Computed values

* RaSiO3 in P212121: r²SCAN silicon 3p occupation number per atom 0.9, Si 3p-band center vs. VBM (occupied states) -3.89 eV, oxygen 2p occupation number per atom 5.2, O 2p-band center vs. VBM (occupied states) -2.01 eV
* Mn2Ni9Bi in #123: r²SCAN manganese 3d occupation number per atom 5.7, occupied Mn 3d band centre relative to EF -2.61 eV, nickel 3d occupation number per atom 8.8, occupied Ni 3d band centre relative to EF -2.05 eV, bismuth 6s occupation number per atom 1.7, occupied Bi 6s band centre relative to EF -12.22 eV
* BiVSe2 in #5: r²SCAN bismuth 6s occupation number per atom 1.9, occupied Bi 6s band centre relative to EF -10.91 eV, bismuth 6p occupation number per atom 2.8, occupied Bi 6p band centre relative to EF -2.83 eV, vanadium 3d occupation number per atom 3.7, occupied V 3d band centre relative to EF -1.91 eV
* Ca2ZnBiSb in #59: r2SCAN+rVV10 zinc 3d occupation number per atom 10, Zn 3d-band center vs. VBM (occupied states) -8.04 eV, bismuth 6s occupation number per atom 1.9, Bi 6s-band center vs. VBM (occupied states) -11.32 eV, bismuth 6p occupation number per atom 4.7, Bi 6p-band center vs. VBM (occupied states) -2.55 eV
* V4Fe4Ir5 in #87: r²SCAN vanadium 3d occupation number per atom 3.9, occupied V 3d band centre relative to EF -2.32 eV, iron 3d occupation number per atom 6.6, occupied Fe 3d band centre relative to EF -2.99 eV, iridium 5d occupation number per atom 8.0, occupied Ir 5d band centre relative to EF -3.62 eV
* La2OTe2 in Ibam: r2SCAN+rVV10 lanthanum 5d occupation number per atom 1.6, La 5d-band center vs. VBM (occupied states) -3.06 eV, lanthanum 4f occupation number per atom 0.2, La 4f-band center vs. VBM (occupied states) -2.09 eV, oxygen 2p occupation number per atom 4.7, O 2p-band center vs. VBM (occupied states) -3.87 eV
* YFeAl5 in P4/mmm: r²SCAN yttrium 4d occupation number per atom 2.7, occupied Y 4d band centre relative to EF -2.51 eV, iron 3d occupation number per atom 7.0, occupied Fe 3d band centre relative to EF -2.10 eV, aluminum 3p occupation number per atom 2.1, occupied Al 3p band centre relative to EF -3.26 eV
* Ce2AgP2N in #12: r²SCAN phosphorus 3p occupation number per atom 3.7, occupied P 3p band centre relative to EF -2.94 eV, nitrogen 2p occupation number per atom 3.7, occupied N 2p band centre relative to EF -2.87 eV